Relaxed structures from a DFT study of interstitial Na at the Lomer edge dislocation in Si (Fd-3m)

They can include metastable forms and reference structures, such as a clean host or a free molecule. Learned potentials proposed many of the starting structures, and made any amorphous part.

The defect in the dipole's cell (NaSi560, charge +3), relaxed in r2SCAN:
561
Lattice="19.118 -19.3038 -1.9265 19.1181 19.3038 1.9234 0 0 15.3992" pbc="T T T"
Si 29.314 -4.619 -0.055
Si 19.207 -17.249 -0.003
Si 21.219 -15.864 -0.002
Si 17.401 -15.834 -0.005
Si 15.899 -11.676 -0.003
Si 19.631 -11.737 -0.003
Si 23.469 -11.733 -0.003
Si 12.13 -11.551 -0.003
Si 25.449 -10.371 -0.003
Si 10.198 -10.285 -0.001
Si 14.056 -10.288 -0.002
Si 17.787 -10.314 -0.003
Si 21.553 -10.344 -0.003
Si 8.27 -6.467 0
Si 12.111 -6.467 -0.001
Si 15.822 -6.303 -0.003
Si 19.527 -6.19 -0.004
Si 23.392 -6.168 -0.004
Si 27.338 -6.053 -0.008
Si 31.29 -6.054 -0.008
Si 10.192 -5.231 0
Si 6.487 -5.016 0.001
Si 13.897 -5.014 -0.002
Si 17.579 -4.807 -0.003
Si 21.394 -4.802 -0.004
Si 25.285 -4.742 -0.007
Si 33.343 -4.744 -0.007
Si 8.999 -1.238 0
Si 11.379 -1.238 0
Si 5.414 -0.761 0.001
Si 14.966 -0.759 -0.002
Si 1.547 -0.707 0
Si 18.839 -0.706 -0.003
Si 22.716 -0.666 -0.005
Si 35.913 -0.667 -0.005
Si 26.657 -0.538 -0.015
Si 31.977 -0.538 -0.015
Si 18.859 -18.588 1.924
Si 17.586 -14.482 1.923
Si 21.399 -14.495 1.923
Si 19.536 -13.104 1.922
Si 23.397 -13.134 1.923
Si 15.833 -12.987 1.923
Si 10.193 -9.007 1.924
Si 14.051 -9.005 1.923
Si 17.784 -8.979 1.921
Si 21.55 -8.954 1.922
Si 25.446 -8.938 1.922
Si 29.313 -8.933 1.922
Si 8.261 -7.741 1.926
Si 12.129 -7.74 1.924
Si 15.897 -7.615 1.922
Si 19.629 -7.557 1.922
Si 23.469 -7.57 1.921
Si 27.374 -7.493 1.92
Si 10.189 -3.988 1.925
Si 6.584 -3.717 1.926
Si 13.795 -3.716 1.923
Si 17.376 -3.453 1.921
Si 21.203 -3.434 1.921
Si 25.138 -3.353 1.923
Si 33.493 -3.355 1.924
Si 29.316 -3.196 1.862
Si 8.503 -2.471 1.925
Si 11.877 -2.47 1.925
Si 4.987 -2.091 1.926
Si 15.395 -2.088 1.924
Si 19.193 -2.046 1.923
Si 23.045 -2.017 1.921
Si 35.584 -2.018 1.92
Si 27.014 -1.895 1.907
Si 31.618 -1.895 1.907
Si 7.94 1.899 1.925
Si 12.443 1.899 1.925
Si 3.943 2.024 1.925
Si 16.443 2.022 1.924
Si 20.302 2.053 1.922
Si 24.099 2.11 1.911
Si 34.535 2.113 1.909
Si 27.624 2.501 1.896
Si 31.011 2.501 1.896
Si 10.191 3.115 1.925
Si 6.045 3.347 1.924
Si 14.34 3.345 1.925
Si 18.289 3.436 1.925
Si 22.115 3.466 1.923
Si 25.699 3.736 1.92
Si 32.937 3.737 1.918
Si 29.318 4.011 1.917
Si 8.257 7.482 1.924
Si 12.131 7.481 1.924
Si 16.038 7.568 1.925
Si 19.877 7.563 1.925
Si 23.61 7.625 1.924
Si 27.38 7.752 1.922
Si 10.194 8.923 1.923
Si 14.058 8.931 1.924
Si 17.954 8.956 1.925
Si 21.722 8.986 1.926
Si 25.457 9.015 1.924
Si 23.68 12.998 1.925
Si 16.117 13.133 1.924
Si 19.979 13.111 1.925
Si 18.114 14.499 1.924
Si 21.927 14.493 1.925
Si 21.219 -15.864 3.848
Si 15.899 -11.676 3.848
Si 19.631 -11.737 3.848
Si 23.469 -11.733 3.848
Si 12.13 -11.551 3.849
Si 25.449 -10.371 3.848
Si 10.198 -10.285 3.85
Si 14.056 -10.288 3.848
Si 17.787 -10.314 3.847
Si 21.553 -10.343 3.847
Si 12.111 -6.467 3.849
Si 15.821 -6.304 3.847
Si 19.526 -6.19 3.847
Si 23.39 -6.171 3.847
Si 27.341 -6.05 3.848
Si 31.288 -6.051 3.848
Si 13.897 -5.014 3.848
Si 17.578 -4.807 3.847
Si 21.393 -4.803 3.847
Si 25.283 -4.747 3.847
Si 33.346 -4.749 3.848
Si 29.314 -4.609 3.848
Na 29.318 -1.263 3.849
Si 8.999 -1.238 3.85
Si 11.379 -1.239 3.85
Si 14.965 -0.759 3.848
Si 18.836 -0.706 3.848
Si 22.705 -0.67 3.847
Si 35.925 -0.671 3.847
Si 26.6 -0.506 3.847
Si 32.034 -0.507 3.848
Si 7.544 0.552 3.85
Si 12.837 0.551 3.85
Si 16.78 0.672 3.85
Si 20.652 0.714 3.849
Si 24.488 0.796 3.849
Si 34.147 0.798 3.847
Si 28.092 1.315 3.847
Si 30.544 1.315 3.848
Si 10.193 4.574 3.849
Si 6.171 4.743 3.849
Si 21.924 4.818 3.85
Si 25.609 5.03 3.848
Si 33.023 5.031 3.846
Si 29.317 5.247 3.847
Si 8.232 6.037 3.849
Si 12.154 6.036 3.849
Si 23.681 6.314 3.85
Si 27.395 6.48 3.848
Si 31.24 6.48 3.847
Si 17.958 10.346 3.85
Si 25.453 10.298 3.849
Si 14.062 10.364 3.849
Si 16.039 11.731 3.848
Si 19.878 11.744 3.85
Si 12.134 11.81 3.847
Si 22.124 15.848 3.85
Si 18.303 15.867 3.85
Si 20.313 17.256 3.849
Si 19.207 -17.248 3.85
Si 17.401 -15.834 3.85
Si 8.27 -6.468 3.85
Si 10.192 -5.231 3.85
Si 6.488 -5.016 3.851
Si 5.415 -0.76 3.851
Si 1.55 -0.708 3.85
Si 3.607 0.673 3.85
Si 14.216 4.741 3.85
Si 18.108 4.806 3.85
Si 16.108 6.167 3.85
Si 19.974 6.196 3.851
Si 21.722 10.322 3.85
Si 23.61 11.686 3.85
Si 18.853 -18.59 5.775
Si 17.588 -14.482 5.776
Si 21.399 -14.495 5.773
Si 19.537 -13.103 5.773
Si 23.397 -13.134 5.773
Si 15.834 -12.987 5.774
Si 10.193 -9.007 5.774
Si 14.051 -9.005 5.773
Si 17.784 -8.979 5.772
Si 21.55 -8.954 5.772
Si 25.446 -8.938 5.773
Si 29.313 -8.933 5.773
Si 8.261 -7.741 5.776
Si 12.129 -7.74 5.774
Si 15.897 -7.615 5.773
Si 19.629 -7.557 5.772
Si 23.469 -7.57 5.773
Si 27.374 -7.493 5.775
Si 10.189 -3.988 5.775
Si 6.584 -3.717 5.776
Si 13.795 -3.715 5.773
Si 17.376 -3.452 5.771
Si 21.203 -3.434 5.772
Si 25.138 -3.353 5.771
Si 33.493 -3.355 5.772
Si 29.316 -3.196 5.833
Si 8.503 -2.47 5.775
Si 11.877 -2.47 5.775
Si 4.987 -2.09 5.776
Si 15.395 -2.088 5.774
Si 19.193 -2.046 5.774
Si 23.045 -2.017 5.775
Si 35.584 -2.018 5.775
Si 27.014 -1.895 5.789
Si 31.618 -1.895 5.789
Si 7.94 1.899 5.775
Si 12.442 1.899 5.775
Si 3.943 2.024 5.775
Si 16.442 2.022 5.775
Si 20.302 2.053 5.775
Si 24.099 2.11 5.786
Si 34.535 2.112 5.785
Si 27.624 2.501 5.798
Si 31.011 2.501 5.799
Si 10.191 3.115 5.775
Si 6.045 3.347 5.774
Si 14.339 3.345 5.775
Si 18.289 3.437 5.776
Si 22.114 3.466 5.778
Si 25.699 3.736 5.777
Si 32.937 3.736 5.775
Si 29.318 4.01 5.778
Si 8.257 7.483 5.774
Si 12.131 7.482 5.774
Si 16.038 7.568 5.775
Si 19.877 7.563 5.776
Si 23.61 7.625 5.775
Si 27.38 7.752 5.774
Si 10.194 8.923 5.774
Si 14.057 8.931 5.774
Si 17.954 8.957 5.775
Si 21.722 8.987 5.776
Si 25.457 9.015 5.774
Si 23.68 12.998 5.775
Si 16.12 13.13 5.775
Si 19.979 13.11 5.775
Si 18.115 14.498 5.775
Si 21.927 14.493 5.775
Si 19.205 -17.249 7.699
Si 21.218 -15.865 7.698
Si 17.395 -15.84 7.698
Si 15.9 -11.676 7.699
Si 19.632 -11.737 7.698
Si 23.469 -11.733 7.698
Si 12.13 -11.551 7.701
Si 25.449 -10.371 7.699
Si 10.198 -10.285 7.7
Si 14.056 -10.288 7.699
Si 17.788 -10.314 7.698
Si 21.553 -10.343 7.698
Si 8.27 -6.467 7.7
Si 12.111 -6.467 7.699
Si 15.822 -6.303 7.697
Si 19.527 -6.189 7.697
Si 23.392 -6.168 7.698
Si 27.338 -6.052 7.704
Si 31.29 -6.053 7.704
Si 10.192 -5.231 7.7
Si 6.487 -5.016 7.701
Si 13.897 -5.014 7.698
Si 17.579 -4.806 7.697
Si 21.394 -4.802 7.698
Si 25.285 -4.742 7.702
Si 33.343 -4.744 7.703
Si 8.999 -1.238 7.7
Si 11.379 -1.238 7.7
Si 5.414 -0.76 7.701
Si 14.966 -0.759 7.698
Si 1.547 -0.707 7.701
Si 18.839 -0.706 7.698
Si 22.716 -0.666 7.7
Si 35.913 -0.666 7.7
Si 26.657 -0.538 7.71
Si 31.977 -0.538 7.71
Si 7.544 0.552 7.7
Si 12.837 0.551 7.7
Si 3.605 0.673 7.7
Si 16.781 0.672 7.7
Si 20.658 0.712 7.7
Si 24.526 0.769 7.704
Si 34.109 0.771 7.702
Si 28.127 1.242 7.702
Si 30.509 1.242 7.703
Si 10.193 4.574 7.699
Si 6.171 4.743 7.699
Si 14.215 4.741 7.7
Si 18.107 4.806 7.701
Si 21.922 4.818 7.703
Si 25.607 5.031 7.704
Si 33.025 5.032 7.702
Si 29.316 5.25 7.705
Si 8.232 6.037 7.699
Si 12.154 6.036 7.7
Si 16.108 6.167 7.7
Si 19.973 6.196 7.702
Si 23.68 6.315 7.702
Si 27.394 6.481 7.7
Si 31.241 6.481 7.699
Si 17.958 10.346 7.701
Si 21.722 10.322 7.701
Si 25.453 10.298 7.699
Si 14.063 10.364 7.7
Si 16.039 11.731 7.701
Si 19.878 11.744 7.7
Si 23.61 11.686 7.7
Si 12.134 11.81 7.701
Si 22.124 15.848 7.7
Si 18.303 15.867 7.7
Si 20.313 17.256 7.699
Si 29.314 -4.619 7.75
Si 18.851 -18.591 9.623
Si 17.586 -14.484 9.622
Si 21.398 -14.496 9.622
Si 19.535 -13.105 9.622
Si 23.397 -13.135 9.622
Si 15.83 -12.991 9.622
Si 10.193 -9.005 9.624
Si 14.052 -9.003 9.622
Si 17.785 -8.978 9.621
Si 21.551 -8.953 9.622
Si 25.445 -8.939 9.624
Si 29.313 -8.932 9.624
Si 8.261 -7.74 9.625
Si 12.129 -7.739 9.624
Si 15.898 -7.614 9.622
Si 19.63 -7.556 9.622
Si 23.469 -7.569 9.623
Si 27.373 -7.493 9.629
Si 10.189 -3.987 9.625
Si 6.583 -3.716 9.626
Si 13.796 -3.715 9.623
Si 17.378 -3.452 9.621
Si 21.21 -3.432 9.622
Si 25.16 -3.342 9.624
Si 33.47 -3.344 9.625
Si 29.316 -3.108 9.633
Si 8.503 -2.47 9.625
Si 11.877 -2.469 9.625
Si 4.986 -2.091 9.626
Si 15.397 -2.088 9.623
Si 19.197 -2.046 9.624
Si 23.056 -2.018 9.624
Si 35.573 -2.019 9.624
Si 27.057 -1.898 9.626
Si 31.574 -1.898 9.626
Si 7.939 1.899 9.625
Si 12.443 1.899 9.624
Si 3.942 2.024 9.625
Si 16.443 2.022 9.624
Si 20.304 2.052 9.624
Si 24.104 2.1 9.627
Si 34.529 2.102 9.625
Si 27.628 2.479 9.625
Si 31.007 2.48 9.625
Si 10.191 3.114 9.624
Si 6.045 3.347 9.624
Si 14.34 3.344 9.625
Si 18.291 3.436 9.626
Si 22.121 3.46 9.626
Si 25.707 3.723 9.624
Si 32.929 3.724 9.621
Si 29.318 3.994 9.622
Si 8.257 7.482 9.624
Si 12.131 7.482 9.625
Si 16.038 7.568 9.625
Si 19.877 7.563 9.626
Si 23.609 7.626 9.626
Si 27.38 7.753 9.625
Si 10.194 8.924 9.625
Si 14.058 8.931 9.625
Si 17.954 8.957 9.626
Si 21.721 8.987 9.626
Si 25.456 9.016 9.625
Si 23.68 12.999 9.625
Si 16.117 13.133 9.625
Si 19.978 13.111 9.625
Si 18.114 14.499 9.626
Si 21.926 14.494 9.625
Si 19.205 -17.249 11.547
Si 21.218 -15.865 11.547
Si 17.395 -15.84 11.546
Si 15.899 -11.676 11.545
Si 19.632 -11.737 11.546
Si 23.468 -11.734 11.547
Si 12.13 -11.551 11.545
Si 25.447 -10.373 11.547
Si 10.198 -10.285 11.548
Si 14.056 -10.288 11.547
Si 17.788 -10.314 11.546
Si 21.553 -10.343 11.546
Si 8.27 -6.467 11.55
Si 12.111 -6.467 11.549
Si 15.822 -6.303 11.547
Si 19.528 -6.189 11.546
Si 23.395 -6.166 11.547
Si 27.349 -6.038 11.547
Si 31.28 -6.039 11.548
Si 10.192 -5.23 11.55
Si 13.898 -5.014 11.548
Si 17.58 -4.806 11.547
Si 21.396 -4.802 11.547
Si 25.288 -4.741 11.547
Si 33.34 -4.743 11.548
Si 29.314 -4.579 11.547
Si 8.999 -1.238 11.55
Si 11.379 -1.238 11.55
Si 14.967 -0.759 11.548
Si 18.841 -0.706 11.547
Si 22.72 -0.666 11.547
Si 35.91 -0.666 11.547
Si 26.666 -0.543 11.547
Si 31.968 -0.544 11.547
Si 7.543 0.552 11.55
Si 12.838 0.551 11.549
Si 3.604 0.672 11.55
Si 16.782 0.671 11.55
Si 20.661 0.711 11.549
Si 24.533 0.765 11.548
Si 34.101 0.767 11.546
Si 28.127 1.243 11.547
Si 30.508 1.243 11.547
Si 10.193 4.574 11.549
Si 6.17 4.743 11.549
Si 14.216 4.741 11.55
Si 18.108 4.805 11.55
Si 21.924 4.816 11.549
Si 25.61 5.024 11.548
Si 33.022 5.025 11.546
Si 29.316 5.239 11.547
Si 8.232 6.036 11.549
Si 12.154 6.035 11.549
Si 16.109 6.166 11.55
Si 23.684 6.311 11.55
Si 27.396 6.475 11.548
Si 31.239 6.475 11.547
Si 25.453 10.3 11.549
Si 22.121 15.849 11.55
Si 20.309 17.255 11.549
Si 6.487 -5.016 11.551
Si 5.413 -0.76 11.55
Si 1.545 -0.707 11.55
Si 19.975 6.195 11.55
Si 17.957 10.347 11.55
Si 21.722 10.323 11.55
Si 14.063 10.363 11.551
Si 16.039 11.732 11.551
Si 19.877 11.745 11.55
Si 23.609 11.687 11.55
Si 12.136 11.81 11.556
Si 18.297 15.869 11.55
Si 18.853 -18.591 13.472
Si 17.588 -14.482 13.469
Si 21.399 -14.495 13.472
Si 19.536 -13.104 13.471
Si 23.397 -13.135 13.472
Si 15.834 -12.987 13.47
Si 10.193 -9.007 13.473
Si 14.051 -9.005 13.472
Si 17.784 -8.979 13.47
Si 21.551 -8.953 13.471
Si 25.445 -8.939 13.47
Si 29.313 -8.932 13.471
Si 8.261 -7.741 13.475
Si 12.129 -7.74 13.474
Si 15.897 -7.615 13.472
Si 19.629 -7.557 13.471
Si 23.469 -7.569 13.471
Si 27.372 -7.494 13.466
Si 10.189 -3.987 13.475
Si 6.583 -3.716 13.476
Si 13.796 -3.715 13.472
Si 17.378 -3.452 13.471
Si 21.21 -3.432 13.471
Si 25.16 -3.342 13.47
Si 33.47 -3.344 13.471
Si 29.316 -3.108 13.462
Si 8.503 -2.47 13.475
Si 11.877 -2.469 13.475
Si 4.986 -2.091 13.475
Si 15.397 -2.088 13.473
Si 19.197 -2.046 13.473
Si 23.056 -2.018 13.471
Si 35.573 -2.019 13.471
Si 27.057 -1.898 13.469
Si 31.574 -1.898 13.469
Si 7.939 1.899 13.474
Si 12.443 1.899 13.474
Si 3.942 2.023 13.474
Si 16.443 2.022 13.474
Si 20.304 2.052 13.472
Si 24.104 2.1 13.469
Si 34.529 2.102 13.468
Si 27.628 2.479 13.469
Si 31.007 2.48 13.469
Si 10.191 3.114 13.474
Si 6.044 3.346 13.474
Si 14.34 3.344 13.475
Si 18.291 3.436 13.475
Si 22.121 3.46 13.474
Si 25.707 3.723 13.473
Si 32.929 3.724 13.47
Si 29.318 3.994 13.472
Si 8.257 7.482 13.474
Si 12.131 7.481 13.474
Si 16.039 7.567 13.474
Si 19.877 7.563 13.474
Si 23.61 7.626 13.472
Si 27.38 7.753 13.47
Si 10.194 8.923 13.474
Si 14.059 8.929 13.474
Si 17.954 8.956 13.475
Si 21.722 8.987 13.475
Si 25.457 9.015 13.473
Si 23.68 12.999 13.475
Si 16.115 13.135 13.474
Si 19.978 13.111 13.475
Si 18.112 14.499 13.475
Si 21.926 14.494 13.475
Si 7.544 0.552 15.399
Si 12.837 0.551 15.399
Si 3.605 0.673 15.399
Si 16.782 0.672 15.399
Si 20.658 0.712 15.398
Si 24.526 0.769 15.393
Si 34.109 0.77 15.391
Si 28.127 1.242 15.391
Si 30.509 1.242 15.392
Si 10.193 4.574 15.399
Si 6.171 4.743 15.399
Si 14.216 4.741 15.399
Si 18.108 4.806 15.399
Si 21.923 4.818 15.396
Si 25.607 5.03 15.392
Si 33.025 5.032 15.39
Si 29.317 5.25 15.389
Si 8.232 6.036 15.399
Si 12.154 6.035 15.399
Si 16.108 6.166 15.4
Si 19.974 6.196 15.399
Si 23.68 6.315 15.397
Si 27.394 6.481 15.395
Si 31.241 6.481 15.394
Si 17.957 10.347 15.399
Si 21.722 10.322 15.4
Si 25.453 10.298 15.398
Si 14.063 10.363 15.397
Si 16.039 11.732 15.398
Si 19.878 11.744 15.399
Si 23.61 11.686 15.399
Si 12.136 11.809 15.393
Si 22.121 15.849 15.399
Si 18.297 15.869 15.399
Si 20.309 17.255 15.398
